Simulation summary

Formula & Symmetry & System & Method & Result \\
\hline
ClScSe & Pmmn, orthorhombic & - & HSE06+D3 & atomic volume 25.4 Å3/atom \\
(100)-oriented In3Ru surface & P4_2/mnm, tetragonal & 10.5 Å film & GGA-PBEsol & specific surface energy 1.55 J m-2 \\
Al5As8GaIn2 & Pm, monoclinic & Zn_Al (site 5 of 5), 1 in 10 & PET-OMAD-S (machine-learned potential) & energy of substitution 0.85 eV \\
A15 PtV3 & - & Pb_Pt, 1 in 8 & LDA & average DOS within approximately ±0.4 eV of the Fermi level 1.221 states/eV per atom \\